Calculated properties

Calculations on electrons in SSe<sub>3</sub>Si<sub>2</sub> [Cm, monoclinic] with HSE06+SOC yield a S (900 K, doping 1e+18 cm⁻³) of -631 μV/K, a S (900 K, doping 1e+19 cm⁻³) of -433 μV/K, a S (900 K, doping 1e+20 cm⁻³) of -242 μV/K and a S (900 K, doping 1e+21 cm⁻³) of -95 μV/K.
With r2SCAN, we obtain for GeNiSc [Pnma, orthorhombic] an rms atomic displacement of scandium per Cartesian direction at 298 K of 0.077 Å, an rms atomic displacement of nickel per Cartesian direction at 298 K of 0.083 Å and an rms atomic displacement of germanium per Cartesian direction at 298 K of 0.073 Å.